{"formula": "diffusion of chromium in bulk copper", "xc": "PBEsol", "remark": "the same calculation in r2SCAN missed its lab check", "energy barrier for migration of the pair formed by Cr on a Cu site and a Cu vacancy [eV]": 0.76}